DFT results

- Si-O hydrolysis in Si(OH)3-OSi(NH2)3 (SiON cluster model, aqueous, H3PO4-assisted), 3 further explicit waters, etchant at 1 mol/L, associative path: PBE0-D3(BJ)/SMD//B3LYP-D4 (remark: this method missed its lab check; the change with temperature is unreliable) log10 of the Eyring rate per bond in s⁻¹ (80 °C, 1 mol/L of etchant) -0.7, log10 of the Eyring rate per bond in s⁻¹ (160 °C, 1 mol/L of etchant) 1.7